At the MS-PBEl level, CsRbOsCl4Br2 (space group I-4m2) shows a DOS within ~0.2 eV of EF of 0.612 states/eV per atom, a spin polarisation in the vicinity of the Fermi level of -100 % and a maximum local spin moment of 1.475 μB.

At the r2SCAN level, Cr5Ti3 (space group Im-3m) (on the lattice of V3Cr5) (remark: doubtful) shows a DOS within ~0.2 eV of EF of 0.902 states/eV per atom, a spin polarisation in the vicinity of the Fermi level of -65.23 % and a maximum local spin moment of 1.787 μB.